Simulation summary

[r2SCAN] hexagonal gallium(III) nitride, Be_i center, charge +2, C3v symmetry, local vibrational mode: the highest of 3, 2-fold degenerate: vibrational frequency in the harmonic approximation = 821 1/cm, ω_harm (reduced displacement set for functional comparison) = 824 1/cm
[r²SCAN+rVV10//rev-vdW-DF2] elementary step cyclo[CH(O)CHCHCHCH]* → cyclo[CCHCH(O)CHCH]* + H* on the Rh(100) surface (remark: not checked against measurements): reaction energy E_rxn, non-interacting separate adsorbates = 0.39 eV
[ωB97M-V/SMD//B3LYP-D4] oxidation of the In–As bond in the InAs cluster model In(OH)2(H2O)-AsH2 by H2O2 in aqueous solution, 2 extra explicit H2O, [etchant] = 1 M, multistep oxidation pathway (remark: this method missed its lab check; probably too high, as this functional overestimates saddles with a long O-O bond; includes the metal's uptake of water; the metal may hold too few waters): free energy of the second transition state (formation of the As-O bond, cleavage of the In-As and O-O bonds and hydrogen transfer) with respect to the isolated reactants at 25 °C = 115.8 kJ/mol
[PBEsol] α-cristobalite SiO2(101) slab bearing 4.9 single silanols (≡Si-OH) per square nanometer of surface, band of the bend of CH bonded to two C and Hf (mixed with the Si-O stretch of OH bonded to Si; the 4th highest in wavenumber of 5 such; 5 modes per cell) at the reacting site after the step O-Hf(C5H5)2Cl* + H2O → O-Hf(C5H5)2(OH)* + HCl (earlier: HfCp2Cl2 binds at O-H and loses Cl as HCl), lateral cell size 1.6 nm² (remark: such values missed their lab check in r2SCAN+rVV10; another conformer than in r2SCAN+rVV10; the product may have lower forms): harmonic vibrational frequency (intensity-weighted average) = 922 1/cm
[PBEsol ΔSCF on r²SCAN+rVV10 geometries] a-HfO2 with OH coverage of 6.7 nm⁻², Si atom (in C2H6ClSi; bonded to 2 C and Cl, and to O of the surface) of reacted SiMe2Cl2 (split into C2H6ClSi (on O) and Cl (on Hf)), adsorption density 0.84 nm⁻² (remark: its lab check passed, but had no case like this; one small patch, and a learned potential made the glass; other products may be lower): BE(Si 2p3/2) relative to E_vac of the surface prior to adsorption (single-line experimental calibration) = 106.07 eV
[transition-state theory on r²SCAN+rVV10] NH2/NH-terminated β-Si3N4(0001) (6.0 and 6.0 nm⁻², respectively), reaction N-H* + Sn(tBu)(NMe2)3 → N-Sn(tBu)(NMe2)2* + HNMe2 (first ligand exchange), periodic cell with a 1.50 nm² cross section (remark: this method missed its lab check on barriers): log10 of the first-order rate constant in s⁻¹ for barrier crossing from the adsorbed state at 100 °C = -2.3, log10 of the first-order rate constant in s⁻¹ for barrier crossing from the adsorbed state at 200 °C = 0.9, log10 of the first-order rate constant in s⁻¹ for barrier crossing from the adsorbed state at 300 °C = 3.0, log10 of the first-order rate constant in s⁻¹ for barrier crossing from the adsorbed state at 400 °C = 4.5
[rev-vdW-DF2] RuO4 adsorbed on Ru/Si-terminated CsCl-type RuSi(110) precovered with 14.4 Si per nm², simulation cell of 0.97 nm² in the surface plane (remark: the surface itself rearranges; the layer rearranges into a higher form than its reference, and a lower one may exist; it may split as it lands): net Bader charge of the adsorbate = -5.31 e, work function shift upon adsorption = 0.60 eV, upper end of the adsorbate's harmonic vibrational spectrum = 720 1/cm
[r²SCAN+rVV10] Pca2₁ Hf0.5Zr0.5O2 with 6.25% Sn on the cation sites, (111) thin film, in-plane biaxial strain +2%, one Hf15Zr15Sn2O64 quasirandom supercell, homogeneous ferroelectric switching with the path passing through the tetragonal polymorph: mean anion displacement relative to the cations = 0.501 Å, average dynamical charge per anion along the switching path = -1.93 e